{"compound": "baddeleyite-type hafnium oxide", "system": "Lu substituting for Hf next to Zr substituting for Hf, charge -1, atom: O with 1 Zr at 2.00 Å, 1 Hf at 2.09 Å and 1 Lu at 2.15 Å, 2.0 Å from the defect", "method": "HSE06 ΔSCF on r2SCAN geometries", "remark": "such values missed their lab check", "oxygen 1s core-electron binding energy minus its value at the same site in the defect-free lattice [eV]": -0.56, "O 1s core-level binding energy shift relative to the average over O sites in the perfect crystal [eV]": -0.82}